DFT (PBE) gives Ge5Si (P-62m) a lowest optical phonon at the zone centre (negative if imaginary) of 56.68 cm⁻¹.
rVV10 gives Mo₂W₂SeTe₇ (P3m1) (-3% (0001) biaxial strain) a calculated smallest direct gap of 0.772 eV.